First-principles data

According to r²SCAN+U, triclinic CaCr(CO3)2 (P-1) has a m_e* (8° from [100]) of 2.5 m₀ and an effective mass of electrons at an angle of 18° to the normal of the ab plane of 11 m₀.

At the r²SCAN level, Na4Ce3YS8 (R-3m) shows an ab-plane effective electron mass of 1.6 m₀ and a m_e* along c of 1.4 m₀.

According to r²SCAN, NbO(PO4) (P4/n) has an ab-plane effective electron mass of 2.0 m₀ and a m_e* along c of 7.8 m₀.

According to r²SCAN+rVV10, monoclinic C8H14K2O12 (P2_1/c) has a m_e* along c of 9.6 m₀ and an electron effective mass along b of 46 m₀.